With PBEsol, we obtain for CsRb5OTe2 (Cm) (remark: doubtful) a hole mass (harmonic mean over directions) of 4.415 m_e. Calculations on Pb4Cd2S3Se3 (C2/m) with r2SCAN yield a hole mass (harmonic mean over directions) of 0.223 m_e. With SCAN+rVV10, we obtain for ordered Mg1.5Zn0.5SiO4 (P-3m1) (remark: doubtful) a hole mass (harmonic mean over directions) of 1.942 m_e. Calculations on ordered Mg0.25Cd0.5Hg0.25Te (Pm) with GLLB-SC yield a hole mass (harmonic mean over directions) of 0.206 m_e. Calculations on ordered Sn0.5Si0.5O2 (P2221) with r2SCAN yield a hole mass (harmonic mean over directions) of 2.868 m_e. Calculations on Hf2SiS6 (P-31m) with r2SCAN+D3(BJ) yield a hole mass (harmonic mean over directions) of 0.797 m_e, a highest zone-centre vibration of the computed cell of 396.9 cm⁻¹ and an energy of mixing from SiS2 and HfS2 in the P-3m1 structure of 93.45 meV/atom. With PBEsol, we obtain for Ba3SiS4O (R3m) (remark: doubtful) a hole mass (harmonic mean over directions) of 1.031 m_e. With LAK, we obtain for CsAcTeSe (R3m) a hole mass (harmonic mean over directions) of 0.834 m_e. Calculations on ordered Ga0.75Al0.25Sb0.75As0.25 (Cm) with HISS yield a hole mass (harmonic mean over directions) of 0.148 m_e, a shear modulus (Hill average) of 41.14 GPa, a Young's modulus (Hill average) of 101.6 GPa, a highest zone-centre vibration of the computed cell of 346.4 cm⁻¹, a Poisson's ratio (Hill average) of 0.235 and a Vickers hardness (empirical estimate) of 6.212 GPa. Calculations on BTaO4 (F-43m) with PBEsol (remark: doubtful) yield a hole mass (harmonic mean over directions) of 1.879 m_e. With TM, we obtain for CdIn2SiO6 (R-3) a hole mass (harmonic mean over directions) of 1.641 m_e. Calculations on SrPbTeO6 (P312) with r2SCAN yield a hole mass (harmonic mean over directions) of 4.582 m_e. Calculations on In2WO6 (P-31m) with PBEsol (remark: doubtful) yield a hole mass (harmonic mean over directions) of 1.087 m_e. With PBEsol, we obtain for ordered Zn0.5Cd0.25Hg0.25Se (I-42m) a hole mass (harmonic mean over directions) of 0.089 m_e, a shear modulus (Hill average) of 20.45 GPa, a Young's modulus (Hill average) of 54.88 GPa, an elastic constant C11 of 73.11 GPa, an elastic constant C12 of 48.92 GPa and an elastic constant C13 of 50.11 GPa. Calculations on In2Ga3BP6 (Pmm2) with PBEsol (remark: doubtful: the gap is so narrow that the bands may be inverted) yield a hole mass (harmonic mean over directions) of 0.216 m_e. With r2SCAN, we obtain for CsScS2 (R-3m) a hole mass (harmonic mean over directions) of 0.540 m_e. With WC, we obtain for In2SiGeO6 (P31m) a hole mass (harmonic mean over directions) of 0.896 m_e. Calculations on Fr2AsP2 (Fmmm) with r2SCAN yield a hole mass (harmonic mean over directions) of 0.792 m_e. Calculations on ZnHgSn2O6 (R3) with r2SCAN yield a hole mass (harmonic mean over directions) of 1.781 m_e. With LDA, we obtain for PbGeSi2O8 (Immm) a hole mass (harmonic mean over directions) of 1.367 m_e. With LDA, we obtain for KNa2As (Fm-3m) a hole mass (harmonic mean over directions) of 0.203 m_e, a shear modulus (Hill average) of 16.80 GPa, a Young's modulus (Hill average) of 41.55 GPa, an elastic constant C11 of 43.38 GPa and an elastic constant C12 of 17.81 GPa. Calculations on CuGa3P2S2 (P-4m2) with r2SCAN yield a hole mass (harmonic mean over directions) of 0.435 m_e. With LAK, we obtain for LiNbTe2 (P63/mmc) a hole mass (harmonic mean over directions) of 0.795 m_e. With revTPSS, we obtain for Cd2ZnSeTe2 (P3m1) a hole mass (harmonic mean over directions) of 0.203 m_e.